Simulation summary

Within DFT-PBEsol, Zn substituting for Ru at the Σ5 (310)[001] symmetric tilt grain boundary in CsCl-type RuAl (1.18 solute atoms per nm²) (remark: not checked against measurements) is found to have a segregation energy relative to the equivalent site in bulk RuAl (negative if bound), most stable site of -0.59 eV. the product complex for the gas-phase abstraction reaction MoOCl3 + H → MoOCl2 + HCl (triplet) was studied in r2SCAN-D4//ωB97X-D3(BJ) (remark: not checked against measurements), where its relative enthalpy at 298 K (vs. separated reactants) equals -100.8 kJ/mol. a 4-atom Rh cluster on monolayer h-BN (unreacted with the surface) was studied in HSE06+D3(BJ)//r2SCAN+rVV10 (remark: the same calculation in r2SCAN+rVV10 missed its lab check), where its energy of the heaped or upright form less the flat-lying form equals -0.46 eV. Within LAK on r2SCAN geometries, an In atom (bonded to 7 O; to 5 O without the defect; 2.31 Å from the defect) at interstitial H (charge -1; as a hydroxyl; nearest metals In at 2.3 Å, Zn at 2.3 Å, In at 2.4 Å, In at 2.5 Å and In at 2.9 Å) in amorphous In-Zn oxide (In:Zn = 2:1) (remark: such values missed their lab check, which had only other elements; a learned potential made the glass; it may ionize in a larger cell; metals trap two of the electrons, and in HSE06 such forms are almost never as stable as charge +1; includes a lasting rearrangement of the glass) is found to have a QCC C_Q for In-115 of -292 MHz. The reaction Ru(chd)(CO)3 → Ru(chd)(CO)2* + CO* (with further changes of bonds; Ru(chd)(CO)3 = tricarbonyl(1,3-cyclohexadiene)ruthenium) on pristine C54-TiSi2(001) (1.57 nm² cell, gas at 10 Pa) was studied in transition-state theory on rev-vdW-DF2//r2SCAN+rVV10 (remark: this method missed its lab check on sticking probabilities; other bonds change too; the slab has a lower form; with estimated vibrations), where its log k_b (base 10, backward reaction, s⁻¹) at 250 °C equals 1.3 and its log10 of the reaction probability per surface collision at 250 °C equals 0.0. Within DFT-PBEsol, D022 Al3V (D022 structure) is found to have an a-axis length of 3.7378 Å and a length of lattice vector c of 8.2453 Å. Experiment gives Al3V (I4/mmm) a = 3.78, c = 8.322 Å (tetragonal). Within rev-vdW-DF2, Me3Al on the unpassivated Mo(110) surface (coverage 0.89 per nm², intact) (remark: the same calculation in r2SCAN+rVV10 missed its lab check; at best metastable, as a reacted form is lower in r2SCAN+rVV10) is found to have an energy of adsorption from one-half of an isolated hexamethyldialuminum molecule of -1.41 eV. Within RPBE on rescaled r2SCAN geometries, B bound to the Al vacancy in CoAl in Pm-3m, no. 221 (remark: not checked against measurements; run without spin, though r2SCAN would give the crystal moments) is found to have a log10 of the vacancy-to-host-atom ratio at which half of the boron is trapped at 100 °C of -52.9, a log10 of the vacancy-to-host-atom ratio at which half of the boron is trapped at 400 °C of -29.9 and a log10 of the vacancy-to-host-atom ratio at which half of the boron is trapped at 800 °C of -19.3.